Computed values

When monoclinic AgAsS₂ (C2/c, No. 15) is calculated with r2SCAN, the modulus of rigidity (G) is 10.1 GPa, the tensile modulus is 26.5 GPa, the ν is 0.31, the crystallographic density Dx is 4.50 g/cm3, the modulus of hydrostatic compression is 20.9 GPa and the universal anisotropy index A^U is 2.4. In the lab, AgAsS2 (smithite, C2/c) shows a density of 4.88 g/cm³ (directly measured on mineral).
When orthorhombic CaZn (Pnma, No. 62) is calculated with r2SCAN, the modulus of rigidity (G) is 12.9 GPa, the tensile modulus is 34.3 GPa, the ν is 0.33, the crystallographic density Dx is 3.33 g/cm3, the modulus of hydrostatic compression is 32.6 GPa and the universal anisotropy index A^U is 2.3. When CaZn (CrB type, Cmcm) is measured, the density is 3.23 g/cm³ (X-ray density, X-ray diffraction).
When C24H48N2O2 (P-1) is calculated with r²SCAN+rVV10, the modulus of rigidity (G) is 7.9 GPa, the tensile modulus is 19.5 GPa, the ν is 0.23, the crystallographic density Dx is 1.19 g/cm3, the modulus of hydrostatic compression is 11.7 GPa and the universal anisotropy index A^U is 0.87.
We ran r²SCAN+U on triclinic Ti₄VO₈ (P1, No. 1) and found that its modulus of rigidity (G) is 74.5 GPa, its tensile modulus is 183 GPa, its ν is 0.23, its crystallographic density Dx is 4.12 g/cm3, its modulus of hydrostatic compression is 104 GPa and its universal anisotropy index A^U is 0.66.